Calculated properties

| formula | space group | case | theory | remark | result |
|---|---|---|---|---|---|
| La2Cu2O5 | C2/m | (100) surface, 12.2 Å film | r²SCAN | doubtful | work function φ 4.43 eV |
| Ca2Mg3Ga | R-3m | silicon substitutional on gallium (Si_Ga), 12.5% Si-doped | r²SCAN+SOC | - | density of states within about 0.4 eV of the Fermi energy 0.573 states/eV per atom |
| Al5As4Sb | Cm | neutral missing arsenic atom (v_As) (site 4 of 4), 50-site supercell | r²SCAN+D4 | - | total spin magnetic moment of the cell 1 μB; largest atomic spin magnetic moment 0.132 μB |
| KCd2F5 | Immm | neutral Cd vacancy, 32-atom cell | DD-PBE0 | doubtful: the run may have ended in a false, metastable or unconverged electronic or spin state | theoretical widest gap in the density of states around EF 4.942 eV; theoretical HOMO-LUMO gap 0.000 eV; largest atomic spin magnetic moment 0.716 μB |